crystal; symmetry; case; theory; result
YAuSTe; R-3m; in the unit cell of LaAuSTe; r2SCAN+D3(BJ); "average nearest-neighbour interatomic distance 2.736 Å; mean distance d_avg of the 4 nearest atoms from the Y site 2.795 Å"
Nb5B6; Cmmm; uniaxially strained by +1.5% along [010], zero transverse strain; r²SCAN; "average nearest-neighbour interatomic distance 2.108 Å; shortest bond length from B to its first coordination sphere 1.834 Å; distance from B to its farthest first-shell neighbor 1.882 Å"
Sr2CoGe; R3m; in the unit cell of Sr2IrGe; r²SCAN; "average nearest-neighbour interatomic distance 2.837 Å; mean distance d_avg of the 3 nearest atoms from the Co site 2.478 Å"
Ag3Cu3Pt; Cmcm; (100)-plane biaxial strain: +1%, cell clamped out of plane; r²SCAN; "average nearest-neighbour interatomic distance 2.646 Å; shortest bond length from Cu to its first coordination sphere 2.482 Å; distance from Cu to its farthest first-shell neighbor 3.105 Å"
PbTaNO2; P4/mmm; in the unit cell of BaTaNO2; r²SCAN; "average nearest-neighbour interatomic distance 2.223 Å; mean distance d_avg of the 12 nearest atoms from the Pb site 2.903 Å"
LaPdPtGe2; I-4m2; on the lattice of CaPdPtGe2; r²SCAN; "average nearest-neighbour interatomic distance 2.658 Å; mean distance d_avg of the 16 nearest atoms from the La site 3.307 Å"
TiMo4Co; C2/m; in the unit cell of TiMo4Al; r²SCAN; "average nearest-neighbour interatomic distance 2.677 Å; mean distance d_avg of the 14 nearest atoms from the Co site 2.900 Å"
Mg3WN4; C2/m; (001)-plane biaxial strain: +1%, cell clamped out of plane; HSE; "average nearest-neighbour interatomic distance 1.960 Å; shortest bond length from W to its first coordination sphere 1.863 Å; distance from W to its farthest first-shell neighbor 1.890 Å"
Ru2PtCu4Al3; P3m1; in the unit cell of Co2PtCu4Al3; r²SCAN; "average nearest-neighbour interatomic distance 2.416 Å; mean first-shell distance at the Ru site 2.659 Å"
V2MoCrN4; P-6m2; in the unit cell of Ta2MoCrN4; r²SCAN; "average nearest-neighbour interatomic distance 2.150 Å; mean distance d_avg of the 6 nearest atoms from the V site 2.178 Å"
ordered Mg0.6Hg0.4S; I-4m2; in the unit cell of Mg3Hg2Se5; r²SCAN; "average nearest-neighbour interatomic distance 2.603 Å; mean distance d_avg of the 4 nearest atoms from the S site 2.616 Å"
Sr3IrO6; Fm-3m; on the lattice of Ba3IrO6; r²SCAN; "average nearest-neighbour interatomic distance 2.240 Å; mean first-shell distance at the Sr site 2.991 Å"
ZrTa2C3; I4/mmm; uniaxially strained by +2.4% along [100], zero transverse strain; r²SCAN; "average nearest-neighbour interatomic distance 2.241 Å; shortest bond length from Ta to its first coordination sphere 2.219 Å; distance from Ta to its farthest first-shell neighbor 2.300 Å"
Ba2TlPCl2; P-6m2; (0001)-plane biaxial strain: +4.5%, cell clamped out of plane; r²SCAN; "average nearest-neighbour interatomic distance 3.308 Å; shortest bond length from Ba to its first coordination sphere 3.252 Å; distance from Ba to its farthest first-shell neighbor 3.585 Å"
Y2TaNbSn2; P-4m2; [110]–[001] shear strain: +4.5%; r²SCAN; "average nearest-neighbour interatomic distance 2.958 Å; shortest bond length from Ta to its first coordination sphere 2.915 Å; distance from Ta to its farthest first-shell neighbor 3.010 Å"
TeAs2; P-3m1; +1.5% uniaxial strain along [1-100], other dimensions held; r2SCAN+D3(BJ); "average nearest-neighbour interatomic distance 2.718 Å; shortest bond length from As to its first coordination sphere 2.581 Å; distance from As to its farthest first-shell neighbor 2.970 Å"